| formula | symmetry | case | functional | remark | result |
|---|---|---|---|---|---|
| amorphous In-Ga-Zn oxide (In:Ga:Zn = 5:1:3) | - | O atom (bonded to 2 In and 2 Zn; 3.86 Å from the defect) at an O vacancy holding one H (charge -1; as H on metal; the missing O was bonded to 4 In; nearest metals In at 1.7 Å, In at 1.8 Å, In at 2.2 Å, In at 2.4 Å and Zn at 3.2 Å) | LAK on r2SCAN geometries | such values missed their lab check; a learned potential made the glass; it may ionize in a larger cell; metals trap two of the electrons, and in HSE06 such forms are almost never as stable as charge +1 | NQCC C_Q for ¹⁷O 2.64 MHz |
| α-cristobalite SiO2(101) with 4.9 single silanols per nm² | - | band of the O-H stretch of hydrogen-bonded OH bonded to Si (one mode per cell) at the reacting site after the step O-HfCl3* + H2O2 → O-HfCl2(OOH)* + HCl (earlier: HfCl4 binds at O-H and loses Cl as HCl), 1.6 nm² cell | DFT (PBEsol) | such values missed their lab check in r2SCAN+rVV10; the product may have lower forms | harmonic vibrational wavenumber ν̃ 3228 cm-1 |
| LaF3 (0001) | - | ligand transfer F* + Al(CH3)3 → CH3* + AlF(CH3)2, which hands CH3 to a top La atom (originally bonded to 9 F; already with 2 CH3 in place of as many F), 1.33 nm^2 surface supercell | rev-vdW-DF2//r2SCAN+rVV10 | r2SCAN+rVV10 missed its lab check on barriers; a higher saddle may lie on the way; the barrier may be largely the molecule's release from another site; the ligand ends on another atom | overall energy barrier, desorption included (largest energy rise from any state to any later state) 2.11 eV |
| the reactant complex of the gas-phase oxygen transfer Cu(hfac) + N2O → CuO(hfac) + N2 | - | singlet; hfac: hexafluoroacetylacetonate | PW6B95-D3(BJ)//ωB97X-D3(BJ) | not checked against measurements | H − H(separated reactants) at 298 K -70.1 kJ mol⁻¹ |
| monoclinic HfO2 | P21/c | Ti on Hf's site next to interstitial N, net spin 0 μB at charge +3 and 1 μB at charge +2, in a metastable form at charge +3 | HISS | from an extrapolated curve; such barriers missed their lab check, and real ones can be far lower | classical electron-capture energy barrier from the crossing of the configuration-coordinate curves, initial charge +3 1.98 eV |
| GaAlAs2 (P-4m2) with O on 1.56% of the As sites (3.4×10²⁰ cm⁻³) | - | ordered alloy, periodic array of neutral dopants, at the undoped r2SCAN lattice, site symmetry mm2, no spin-orbit coupling | LAK on r2SCAN geometries | not checked against measurements; another form is close in energy, and other methods may prefer it | O character at the bottom of the conduction band 0.2 %; E_c(minority spin) − E_c(majority spin) -0.025 eV |
| bixbyite indium(III) oxide | #206 | defect pair of In-site Mo and In-site Al (Mo_In–Al_In), charge +3, on the In site with 6 O at 2.18 Å and the In site with 6 O at 2.13 to 2.23 Å, atom: O with 1 Mo at 1.82 Å and 2 In at 2.36 to 2.39 Å, 1.8 Å from the defect | r2SCAN meta-GGA | - | ground-state Bader charge of O -1.11 e; change in O Bader charge relative to the perfect crystal 0.18 e |
| amorphous oxide with a metal composition of In:Ga:Zn = 1:1:4 | - | O atom (bonded to 1 In, 1 Ga and 2 Zn; 3.21 Å from the defect) at interstitial H (charge -1; as H on metal; nearest metals Zn at 1.6 Å, Zn at 1.7 Å, In at 2.9 Å, In at 2.9 Å and Zn at 3.0 Å) | r2SCAN meta-GGA | not checked against measurements; a learned potential made the glass; usually not the lowest form at this charge; without the cell's charged background, about 0.2 eV higher per unit of positive charge; with the core hole its sign may differ | O 1s XPS binding energy shift (initial-state approximation) referenced to the mean of all O sites in the defect-free film 0.03 eV; initial-state O 1s core-level binding energy shift relative to the same atom in the defect-free structure 0.12 eV |
| gas-phase ion-pair formation e⁻ + Se(NH2)(NHtBu) → Se(NH2)⁻ + NHtBu⁺ (rearranged) + e⁻ | - | - | r2SCAN-D4//ωB97X-D3(BJ) | not checked against measurements | 0 K thermochemical limit for the reaction 5.74 eV |
| conversion of HCl and AlCl2(NH2)(H2O) to NH3 and AlCl3(H2O) in an aqueous medium | - | solutes in molecular (undissociated) form, 1 M in pure water, implicit solvation only | DLPNO-CCSD(T)/CBS//B3LYP-D4 plus ωB97M-V/SMD solvation | checked against only a few measurements | ΔG_rxn at 25 °C 6.0 kJ mol⁻¹ |
| manganese cluster containing 4 atoms, supported on platinum(111) | - | unreacted adsorbed state | r2SCAN+rVV10 | this method missed its lab check | E_upright/heaped − E_flat 2.22 eV |
| beta-gallium(III) oxide | - | Ga-site vanadium, charge 0, spin 1, on the Ga site with 6 O at a mean 2.00 Å, about Cs symmetry, nucleus: Ga with 4 O at 1.83 to 1.86 Å, 3.33 Å from the atom with the most spin, mean of 2 alike | HSE06 hybrid DFT | the isotropic part lacks core polarization | ⁶⁹Ga A-tensor eigenvalue of least magnitude 18.3 MHz; gallium-69 hyperfine parameter along the principal axis of second-strongest coupling 18.4 MHz; largest-magnitude principal value of the ⁶⁹Ga hyperfine tensor 21.4 MHz |
| sinoite (disilicon dinitride oxide) | - | defect pair of the O vacancy and N-site C (V_O–C_N), lowest-energy structure taken separately for each charge | HSE06 hybrid DFT | the supercell may bias an open shell's anisotropy; not checked against measurements | slope of the defect formation energy versus biaxial strain in the (001) plane (tensile positive) for charge state 0 168 meV/%; strain derivative of the defect formation energy under uniaxial tension along [100], charge state 0 148 meV/% |
| hydroxylated (-111) surface of monoclinic ZrO2 with 4.5 bridging OH groups per nm² | - | Br atom (bonded to H, and to Zr of the surface) of intact adsorbed HBr, surface coverage 0.75 nm⁻² | HSE06 ΔSCF on r2SCAN+rVV10 geometries | its lab check passed, but had no case like this; at best metastable, as a reacted form is lower | Br 3d5/2 BE (vs. E_vac of the adsorbate-free surface, one-point calibration to experiment) 76.42 eV |
| Ag_Si in TiSi(210) (Si/Ti-terminated, site depth 5.0 Å) | - | axes b < c < a | rev-vdW-DF2 | - | height h of Ag above the top atoms of the bare surface -4.92 Å; deviation of the silver atom from the regular lattice position 0.07 Å; shortest Ag–Si distance 2.43 Å; shortest Ag–Ti distance 2.64 Å; Ag Bader charge -1.22 e; maximum host-atom displacement 0.16 Å |
| amorphous indium zinc oxide with an atomic In:Zn ratio of 1:5 | - | O atom (bonded to 4 Zn; 3.20 Å from the defect) at an O vacancy (charge +2; the missing O was bonded to 2 In and 2 Zn; nearest metals Zn at 2.0 Å, In at 2.4 Å, Zn at 2.6 Å, In at 2.9 Å and Zn at 3.3 Å) | HSE06 on r2SCAN geometries | such values missed their lab check; a learned potential made the glass | NQCC C_Q for ¹⁷O -1.44 MHz |